First-principles data

TaSn(001) surface (P213, No. 198), 8.1-Å-thick slab / r2SCAN+SOC / mean density of states in a window of roughly ±0.2 eV centred on EF 0.503 states/eV per atom
HfBiTe (R-3m, No. 166) / optB88-vdW / mean density of states in a window of roughly ±0.2 eV centred on EF 0.462 states/eV per atom
Ag2Cu5 (R-3m, No. 166) / r2SCAN+SOC / mean density of states in a window of roughly ±0.2 eV centred on EF 0.276 states/eV per atom
HfNbN2(100) surface (Pbcm, No. 57), 12.2-Å-thick slab / r2SCAN / mean density of states in a window of roughly ±0.2 eV centred on EF 0.427 states/eV per atom